Zn4CdS5(210) (space group I-4) was studied in r2SCAN, where its ionization energy equals 6.30 eV. Cu2BaS2(001) (space group I41/amd) was studied in r2SCAN, where its ionization energy equals 4.16 eV. Within r2SCAN+U, double perovskite MoNiBa2O6(110) is found to have an ionization energy of 5.70 eV. The (102) surface of KNbF6 (space group P42/mcm) was studied in r2SCAN, where its ionization energy equals 9.95 eV. Within r2SCAN, GaGeO3(100) (space group P21/c) is found to have an ionization energy of 6.09 eV. GaCdCuS3(010) (space group Cm) was studied in r2SCAN, where its ionization energy equals 5.36 eV. Within r2SCAN, Ti2La2SiO9(11-2) (space group C2/m) is found to have an ionization energy of 6.42 eV. Within r2SCAN, CdMg2Se3(010) (space group Cc) is found to have an ionization energy of 6.44 eV. Within r2SCAN, Nb2Sr2O7(110) (space group Fd-3m) is found to have an ionization energy of 4.39 eV. Within r2SCAN, the (010) surface of SrGa2As2O7 (space group Pnma) is found to have an ionization energy of 6.56 eV. Within r2SCAN, the (100) surface of MgO2 (space group Pa-3) is found to have an ionization energy of 5.93 eV. pyrite-type SiN2(100) was studied in r2SCAN, where its ionization energy equals 6.10 eV. M-NbYO4(010) was studied in r2SCAN, where its ionization energy equals 7.76 eV.